DFT results

Pd3Bi2Se (space group #15)
functional: DFT-r2SCAN
number of 4d electrons per palladium atom in filled states: 9.3
centre of gravity of the occupied Pd 4d states with respect to the Fermi energy: -2.86 eV
number of 6s electrons per bismuth atom in filled states: 1.9
centre of gravity of the occupied Bi 6s states with respect to the Fermi energy: -10.92 eV
number of 6p electrons per bismuth atom in filled states: 3.0
centre of gravity of the occupied Bi 6p states with respect to the Fermi energy: -3.28 eV

CaZn4 (space group #139)
functional: DFT-r2SCAN
number of 3d electrons per zinc atom in filled states: 10
centre of gravity of the occupied Zn 3d states with respect to the Fermi energy: -7.44 eV